- tetragonal CaHI (calcium hydride iodide) (P4/nmm): optB86b-vdW E_form -1.21 eV/atom